Relaxed structures from a DFT study of SiH3 adsorbed on Si-terminated NbSi2(10-12) precovered with 13.7 Si per nm²

They can include metastable forms and reference structures, such as a clean host or a free molecule. Learned potentials proposed many of the starting structures, and made any amorphous part.

A slab (H3Nb27Si82), relaxed in rev-vdW-DF2 with the first 45 atoms held:
112
Lattice="14.3393 0 0 -4.658 10.7008 0 0 0 27.5" pbc="T T F"
Si 10.837 1.617 6
Si 6.56 2.243 6.037
Si -0.275 5.184 6
Si 9.787 5.81 6.037
Si 2.952 8.751 6
Si -1.325 9.377 6.037
Si 13.782 0.504 6.487
Si 2.67 4.071 6.487
Si 5.897 7.638 6.487
Nb 8.364 0.541 6.881
Si 4.105 1.081 6.863
Nb 11.592 4.108 6.881
Si 7.332 4.648 6.863
Nb 0.479 7.674 6.881
Si 10.559 8.215 6.863
Nb 0.284 2.986 7.313
Nb 3.511 6.553 7.313
Nb 6.738 10.12 7.313
Nb 1.702 0.082 7.744
Nb 4.929 3.648 7.744
Nb 8.156 7.215 7.744
Si 9.119 3.031 7.763
Si -1.993 6.598 7.763
Si 1.234 10.165 7.763
Si 12.238 1.901 8.138
Si 1.126 5.468 8.138
Si 4.353 9.035 8.138
Si 6.803 2.023 8.588
Si 2.526 2.649 8.626
Si 10.03 5.59 8.588
Si 5.753 6.216 8.626
Si -1.082 9.157 8.588
Si 8.981 9.783 8.626
Si 9.748 0.911 9.076
Si -1.364 4.478 9.076
Si 1.863 8.045 9.076
Nb 4.331 0.947 9.47
Si 0.071 1.487 9.451
Nb 7.558 4.514 9.47
Si 3.298 5.054 9.451
Nb 10.785 8.081 9.47
Si 6.525 8.621 9.451
Nb 10.589 3.393 9.901
Nb -0.523 6.96 9.901
Nb 2.704 10.526 9.901
Nb 12.004 0.48 10.317
Si 5.081 3.427 10.308
Nb 0.889 4.067 10.344
Si 8.324 7.014 10.331
Nb 4.115 7.635 10.324
Si -2.806 10.549 10.316
Si 8.215 2.272 10.702
Si 11.464 5.839 10.705
Si 0.314 9.425 10.7
Si 12.857 3.049 11.104
Si 5.942 5.978 11.145
Si 2.793 2.441 11.173
Si 1.728 6.642 11.162
Si 9.242 9.543 11.172
Si 4.933 10.17 11.195
Si 9.004 4.888 11.608
Si -2.134 8.407 11.648
Si 5.752 1.336 11.673
Nb 0.321 1.323 12.126
Si 10.427 1.881 12.135
Nb 3.538 4.96 12.067
Si -0.745 5.503 12.117
Si 2.49 9.043 12.109
Nb 6.744 8.5 12.179
Nb 3.332 0.233 12.421
Nb 6.582 3.788 12.401
Nb 9.769 7.339 12.511
Si 12.247 0.222 12.889
Si 1.245 3.769 12.874
Nb 11.2 4.44 12.949
Si 4.218 7.489 12.923
Nb 0.081 8.031 12.917
Nb 8.002 0.849 12.965
Si 7.461 6.152 13.096
Si 4.282 2.69 13.256
Si -3.536 9.657 13.348
Si 12.825 2.578 13.465
Si 8.846 3.295 13.534
Si 0.999 10.432 13.564
Si 1.696 6.022 13.669
Si -2.222 6.803 13.75
Si 5.432 10.275 13.885
Si 8.478 8.66 14.391
Si 1.536 1.943 14.48
Si 4.349 5.618 14.533
Si 5.972 7.712 14.626
Si 13.985 0.293 14.748
Si -1.525 9.763 14.746
Si 6.746 4.751 14.933
Si 3.769 1.351 15.209
Si 8.755 6.26 15.189
Si 1.445 7.861 15.202
Si 3.276 9.48 15.209
Si 0.768 4.188 15.262
Si 12.582 4.005 15.372
Si 6.666 0.734 15.546
Si 8.744 1.912 15.5
Si 10 4.189 15.509
Si -0.99 7.669 15.636
Si 10.587 0.516 16.03
Si 2.443 5.814 16.135
Si 12.647 1.688 16.187
Si 5.174 8.992 16.549
H 0.752 2.352 18.112
Si -0.558 1.644 18.249
H 14.028 0.224 18.647
H 12.959 2.325 19.294

A slab (H3Nb27Si82), relaxed in rev-vdW-DF2 with the first 45 atoms held:
112
Lattice="14.3393 0 0 -4.658 10.7008 0 0 0 27.5" pbc="T T F"
Si 10.837 1.617 6
Si 6.56 2.243 6.037
Si -0.275 5.184 6
Si 9.787 5.81 6.037
Si 2.952 8.751 6
Si -1.325 9.377 6.037
Si 13.782 0.504 6.487
Si 2.67 4.071 6.487
Si 5.897 7.638 6.487
Nb 8.364 0.541 6.881
Si 4.105 1.081 6.863
Nb 11.592 4.108 6.881
Si 7.332 4.648 6.863
Nb 0.479 7.674 6.881
Si 10.559 8.215 6.863
Nb 0.284 2.986 7.313
Nb 3.511 6.553 7.313
Nb 6.738 10.12 7.313
Nb 1.702 0.082 7.744
Nb 4.929 3.648 7.744
Nb 8.156 7.215 7.744
Si 9.119 3.031 7.763
Si -1.993 6.598 7.763
Si 1.234 10.165 7.763
Si 12.238 1.901 8.138
Si 1.126 5.468 8.138
Si 4.353 9.035 8.138
Si 6.803 2.023 8.588
Si 2.526 2.649 8.626
Si 10.03 5.59 8.588
Si 5.753 6.216 8.626
Si -1.082 9.157 8.588
Si 8.981 9.783 8.626
Si 9.748 0.911 9.076
Si -1.364 4.478 9.076
Si 1.863 8.045 9.076
Nb 4.331 0.947 9.47
Si 0.071 1.487 9.451
Nb 7.558 4.514 9.47
Si 3.298 5.054 9.451
Nb 10.785 8.081 9.47
Si 6.525 8.621 9.451
Nb 10.589 3.393 9.901
Nb -0.523 6.96 9.901
Nb 2.704 10.526 9.901
Nb 12.003 0.48 10.317
Si 5.081 3.427 10.307
Nb 0.889 4.067 10.344
Si 8.324 7.014 10.331
Nb 4.114 7.635 10.324
Si -2.806 10.549 10.316
Si 8.215 2.272 10.702
Si 11.464 5.838 10.705
Si 0.314 9.425 10.7
Si 12.857 3.048 11.104
Si 5.941 5.978 11.144
Si 2.793 2.441 11.173
Si 1.728 6.642 11.162
Si 9.242 9.543 11.172
Si 4.933 10.17 11.195
Si 9.003 4.888 11.608
Si -2.134 8.406 11.648
Si 5.752 1.336 11.673
Nb 0.321 1.322 12.126
Si 10.426 1.882 12.134
Nb 3.538 4.96 12.067
Si -0.745 5.503 12.117
Si 2.49 9.043 12.109
Nb 6.744 8.5 12.179
Nb 3.333 0.233 12.421
Nb 6.582 3.788 12.401
Nb 9.769 7.339 12.511
Si 12.246 0.221 12.89
Si 1.245 3.769 12.874
Nb 11.2 4.44 12.949
Si 4.218 7.489 12.923
Nb 0.081 8.03 12.917
Nb 8.002 0.849 12.964
Si 7.461 6.152 13.094
Si 4.282 2.69 13.256
Si -3.536 9.657 13.348
Si 12.823 2.577 13.465
Si 8.846 3.296 13.534
Si 0.999 10.432 13.564
Si 1.697 6.022 13.669
Si -2.222 6.803 13.75
Si 5.43 10.271 13.885
Si 8.478 8.66 14.391
Si 1.536 1.943 14.479
Si 4.349 5.618 14.533
Si 5.973 7.711 14.626
Si 13.985 0.293 14.747
Si -1.525 9.764 14.746
Si 6.747 4.751 14.933
Si 3.769 1.351 15.209
Si 8.758 6.26 15.186
Si 1.446 7.861 15.202
Si 3.276 9.48 15.209
Si 0.77 4.188 15.263
Si 12.583 4.006 15.371
Si 6.666 0.734 15.545
Si 8.743 1.913 15.5
Si 10.002 4.189 15.51
Si -0.989 7.669 15.635
Si 10.588 0.519 16.027
Si 2.443 5.814 16.135
Si 12.649 1.688 16.187
Si 5.178 8.995 16.546
H 0.757 2.338 18.113
Si -0.559 1.641 18.251
H 14.014 0.222 18.656
H 12.961 2.333 19.29

A slab (H3Nb27Si82), relaxed in rev-vdW-DF2 with the first 45 atoms held:
112
Lattice="14.3393 0 0 -4.658 10.7008 0 0 0 27.5" pbc="T T F"
Si 10.837 1.617 6
Si 6.56 2.243 6.037
Si -0.275 5.184 6
Si 9.787 5.81 6.037
Si 2.952 8.751 6
Si -1.325 9.377 6.037
Si 13.782 0.504 6.487
Si 2.67 4.071 6.487
Si 5.897 7.638 6.487
Nb 8.364 0.541 6.881
Si 4.105 1.081 6.863
Nb 11.592 4.108 6.881
Si 7.332 4.648 6.863
Nb 0.479 7.674 6.881
Si 10.559 8.215 6.863
Nb 0.284 2.986 7.313
Nb 3.511 6.553 7.313
Nb 6.738 10.12 7.313
Nb 1.702 0.082 7.744
Nb 4.929 3.648 7.744
Nb 8.156 7.215 7.744
Si 9.119 3.031 7.763
Si -1.993 6.598 7.763
Si 1.234 10.165 7.763
Si 12.238 1.901 8.138
Si 1.126 5.468 8.138
Si 4.353 9.035 8.138
Si 6.803 2.023 8.588
Si 2.526 2.649 8.626
Si 10.03 5.59 8.588
Si 5.753 6.216 8.626
Si -1.082 9.157 8.588
Si 8.981 9.783 8.626
Si 9.748 0.911 9.076
Si -1.364 4.478 9.076
Si 1.863 8.045 9.076
Nb 4.331 0.947 9.47
Si 0.071 1.487 9.451
Nb 7.558 4.514 9.47
Si 3.298 5.054 9.451
Nb 10.785 8.081 9.47
Si 6.525 8.621 9.451
Nb 10.589 3.393 9.901
Nb -0.523 6.96 9.901
Nb 2.704 10.526 9.901
Nb 12.003 0.48 10.318
Si 5.081 3.427 10.307
Nb 0.889 4.067 10.344
Si 8.324 7.014 10.331
Nb 4.115 7.635 10.324
Si -2.806 10.549 10.316
Si 8.214 2.272 10.702
Si 11.464 5.838 10.705
Si 0.314 9.425 10.7
Si 12.857 3.049 11.105
Si 5.942 5.978 11.144
Si 2.793 2.441 11.173
Si 1.728 6.642 11.162
Si 9.243 9.544 11.172
Si 4.933 10.17 11.195
Si 9.004 4.888 11.608
Si -2.134 8.407 11.648
Si 5.752 1.336 11.673
Nb 0.321 1.322 12.126
Si 10.426 1.882 12.134
Nb 3.538 4.96 12.067
Si -0.745 5.503 12.117
Si 2.49 9.043 12.109
Nb 6.744 8.499 12.179
Nb 3.333 0.233 12.421
Nb 6.582 3.788 12.401
Nb 9.769 7.339 12.511
Si 12.246 0.221 12.89
Si 1.246 3.769 12.875
Nb 11.2 4.44 12.949
Si 4.217 7.489 12.924
Nb 0.08 8.031 12.916
Nb 8.002 0.849 12.964
Si 7.461 6.152 13.095
Si 4.282 2.69 13.255
Si -3.536 9.657 13.348
Si 12.823 2.576 13.465
Si 8.846 3.296 13.534
Si 0.999 10.432 13.564
Si 1.697 6.023 13.669
Si -2.222 6.803 13.75
Si 5.43 10.27 13.885
Si 8.478 8.659 14.39
Si 1.534 1.945 14.481
Si 4.348 5.619 14.533
Si 5.973 7.71 14.625
Si 13.985 0.293 14.747
Si -1.525 9.764 14.746
Si 6.746 4.752 14.933
Si 3.767 1.352 15.208
Si 8.758 6.26 15.187
Si 1.445 7.862 15.203
Si 3.276 9.48 15.21
Si 0.769 4.189 15.262
Si 12.583 4.006 15.371
Si 6.666 0.734 15.545
Si 8.744 1.912 15.499
Si 10.002 4.188 15.51
Si -0.991 7.669 15.636
Si 10.589 0.518 16.027
Si 2.442 5.814 16.136
Si 12.649 1.689 16.186
Si 5.178 8.995 16.546
H 0.767 2.32 18.105
Si -0.557 1.638 18.248
H 14.003 0.218 18.658
H 12.974 2.343 19.287

A slab (H3Nb27Si82), relaxed in rev-vdW-DF2 with the first 45 atoms held:
112
Lattice="14.3393 0 0 -4.658 10.7008 0 0 0 27.5" pbc="T T F"
Si 10.837 1.617 6
Si 6.56 2.243 6.037
Si -0.275 5.184 6
Si 9.787 5.81 6.037
Si 2.952 8.751 6
Si -1.325 9.377 6.037
Si 13.782 0.504 6.487
Si 2.67 4.071 6.487
Si 5.897 7.638 6.487
Nb 8.364 0.541 6.881
Si 4.105 1.081 6.863
Nb 11.592 4.108 6.881
Si 7.332 4.648 6.863
Nb 0.479 7.674 6.881
Si 10.559 8.215 6.863
Nb 0.284 2.986 7.313
Nb 3.511 6.553 7.313
Nb 6.738 10.12 7.313
Nb 1.702 0.082 7.744
Nb 4.929 3.648 7.744
Nb 8.156 7.215 7.744
Si 9.119 3.031 7.763
Si -1.993 6.598 7.763
Si 1.234 10.165 7.763
Si 12.238 1.901 8.138
Si 1.126 5.468 8.138
Si 4.353 9.035 8.138
Si 6.803 2.023 8.588
Si 2.526 2.649 8.626
Si 10.03 5.59 8.588
Si 5.753 6.216 8.626
Si -1.082 9.157 8.588
Si 8.981 9.783 8.626
Si 9.748 0.911 9.076
Si -1.364 4.478 9.076
Si 1.863 8.045 9.076
Nb 4.331 0.947 9.47
Si 0.071 1.487 9.451
Nb 7.558 4.514 9.47
Si 3.298 5.054 9.451
Nb 10.785 8.081 9.47
Si 6.525 8.621 9.451
Nb 10.589 3.393 9.901
Nb -0.523 6.96 9.901
Nb 2.704 10.526 9.901
Nb 11.997 0.482 10.316
Si 5.09 3.436 10.323
Nb 0.884 4.065 10.333
Si 8.305 7.002 10.324
Si -2.799 10.554 10.309
Nb 4.114 7.629 10.351
Si 8.218 2.275 10.709
Si 11.463 5.838 10.704
Si 0.318 9.43 10.7
Si 12.852 3.051 11.145
Si 9.243 9.569 11.141
Si 2.795 2.445 11.165
Si 5.966 5.981 11.198
Si 1.719 6.647 11.167
Si 4.944 10.156 11.185
Si 9.012 4.875 11.597
Si -2.128 8.423 11.646
Si 5.755 1.345 11.674
Nb 3.495 4.942 12.048
Nb 0.315 1.328 12.1
Si 10.414 1.891 12.111
Si -0.747 5.487 12.107
Si 2.488 9.021 12.108
Nb 6.774 8.469 12.166
Nb 3.336 0.245 12.413
Nb 6.595 3.786 12.441
Nb 9.802 7.366 12.454
Si 12.24 0.183 12.88
Si 1.202 3.744 12.859
Nb 11.201 4.444 12.942
Nb 0.076 8.033 12.913
Nb 8.001 0.841 12.954
Si 4.283 7.446 12.979
Si 7.564 6.15 13.226
Si 4.292 2.714 13.267
Si -3.552 9.712 13.306
Si 12.773 2.489 13.552
Si 8.871 3.286 13.571
Si 0.992 10.43 13.557
Si 1.614 5.975 13.661
Si -2.226 6.77 13.762
Si 5.38 10.152 13.832
Si 8.512 8.694 14.379
Si 1.557 1.938 14.454
Si 4.114 5.514 14.513
Si 13.973 0.363 14.745
Si 6.166 7.652 14.654
Si -1.559 9.777 14.728
Si 6.382 4.818 14.878
Si 9.569 6.36 14.855
Si 3.289 9.398 15.113
Si 3.765 1.356 15.201
Si 1.407 7.832 15.198
Si 0.73 4.151 15.274
Si 12.595 3.968 15.387
Si 8.765 1.811 15.458
Si 10.095 4.125 15.549
Si 6.69 0.651 15.551
Si -1.029 7.691 15.643
Si 10.759 0.574 15.853
Si 2.337 5.783 16.163
Si 12.807 1.697 16.381
Si 5.271 9.08 16.386
Si 6.715 4.827 17.21
H 5.921 3.669 17.729
H 8.129 4.709 17.671
H 6.115 6.096 17.732
